Interstitial tantalum diffusion in monoclinic ZrO2 (+2 charge state, unpaired electrons: 1) was studied in HSE06 (remark: this method missed its lab check), where its barrier height for migration in the [1 0 1] direction equals 2.61 eV.

A titanium substitutional on hafnium in ordered Hf0.5Zr0.5O2 (space group Pc, no. 7) (alloy with ordered site occupancy) was studied in PBE0 (remark: the host may rearrange around Ti_Hf(+2)), where its (2+/+) charge transition level above the VBM equals 0.81 eV.

the Mg3Te2Se (010) surface (space group Cc, no. 9) (outermost layer MgTeSe, subsurface Mg, from the bulk band edges) was studied in r2SCAN+rVV10, where its ionization energy equals 6.16 eV.

the SmPtSn (101) surface (space group Pnma, no. 62) (outermost layer Sm2Pt, subsurface Sn) was studied in r2SCAN, where its direction-averaged surface stress (tensile positive) equals 0.1 N/m.